DFT results

- an intermediate of the gas-phase ligand exchange TaI5 + Al(CH3)2Cl → TaClI4 + Al(CH3)2I, singlet, with both the old and the new bonds: ωB97M-V//ωB97X-D3(BJ) (remark: not checked against measurements) enthalpy at 298 K with respect to the infinitely separated reactants -87.2 kJ mol⁻¹
- reactant complex of the gas-phase ligand exchange MoO2Br2 + Al(N(CH3)2)3 → MoO2(N(CH3)2)Br + Al(N(CH3)2)2Br, spin-zero state: PW6B95-D3(BJ)//ωB97X-D3(BJ) (remark: not checked against measurements) enthalpy at 298 K with respect to the infinitely separated reactants -130.7 kJ mol⁻¹